formula	space group	case	functional	remark	result
Au3Cu	Pm-3m	-	GGA-PBEsol	doubtful	density of states within about 0.2 eV of the Fermi level 0.244 states/eV per atom
MoW₂ZrN₄	P2/m	-	GGA-PBE	-	density of states within about 0.2 eV of the Fermi level 0.409 states/eV per atom
GaIn₂BaNaP₄	P4̄2m	-	PET-MAD-S 1.6 (machine-learned potential)	-	volume 27.7 Å³ per atom
SbFeO3	R3m	-	GGA-PBE	-	volume 13.5 Å³ per atom
SnSi5C4Ge2	P3m1	-	SevenNet-0 (machine-learned potential)	-	formation energy 0.26 eV per atom
Co₂WMoTa₄	P4/mmm	+2.25% biaxial strain in the (110) plane	WC	-	density of states within about 0.2 eV of the Fermi level 0.636 states/eV per atom; spin polarisation near the Fermi level 48.39 %; largest spin moment on one atom 1.106 μB
ordered Hf₀.₅Ti₀.₅O₂	Pmmn	at 15 GPa	GGA-PBE	doubtful	hole mass (harmonic mean over directions) 1.086 m_e
Hf2SnGeO8	Immm	-	GGA-PBE	-	electron effective mass 0.32 electron masses